Simulation summary

Task: estimate the PBE+D3(BJ) result for Zn2NI (P3m1) (remark: doubtful: the gap is so narrow that the bands may be inverted).
Answer: hole mass (harmonic mean over directions) 0.117 m_e

Q: What does PBEsol give for ordered SnS1.75Se0.25 (R3m) (ε_biax = +2.4% in the (0001) plane)?
A: The calculated smallest direct gap is 0.798 eV.

Task: estimate the HSE06 result for BaFe2TiO6 (barium iron titanium oxide) (R3) (at the lattice parameters of BaFe2HfO6).
Answer: calculated smallest direct gap 3.143 eV and largest spin moment on one atom 4.122 μB

Q: What does PBEsol give for ZrWO5 (zirconium tungsten oxide) (Pm) (+2% (001) biaxial strain, out-of-plane dimension fixed) (remark: doubtful)?
A: The electron effective mass is 0.64 m_e.

Experiment gives unstrained RuAs2 (Pnnm) an optical gap of 0.8 eV (300 K, direct, approximate).
Task: estimate the HSE06+D3(BJ)-ATM result for marcasite-type RuAs2 (Pnnm) (+1.5% uniaxial strain along [010]).
Answer: calculated band gap 1.09 eV

Task: estimate the LDA result for a sheet of In6TeS2Se3 (+1.2% biaxial strain in its plane).
Answer: ionization potential 5.98 eV

Q: What does r2SCAN give for YSc4N5 (yttrium scandium nitride) (Immm) (remark: doubtful)?
A: The electron effective mass is 0.23 m_e.

Task: estimate the LDA result for a sheet of TlGaSSe.
Answer: mean in-plane Young's modulus of the sheet 58.54 N/m